Q: What does r²SCAN give for SrTl2In (P4/mmm)?
A: The E_form is -0.32 eV per atom.